First-principles data

compound, space group, case, method, remark, result
Sn₂Pd₉V, "P4/mmm, #123", "substitutional In on the Sn site, substituted fraction x = 1/4", r²SCAN+D3(BJ)-ATM, -, DOS within ~0.4 eV of EF 0.514 states/eV per atom; spin polarization around the Fermi energy 29.18 %; maximum spin magnetic moment on a single atom 1.561 μB
Y2Co2Ga, P4/mbm, "neutral Y vacancy, 30-atom cell", GGA-PBEsol, doubtful: it relaxed to a cell whose proportions differ from the given one's by over 8%, DOS within ~0.4 eV of EF 1.015 states/eV per atom; spin polarization around the Fermi energy -21.82 %; total spin magnetic moment of the cell 5.628 μB; maximum spin magnetic moment on a single atom 0.806 μB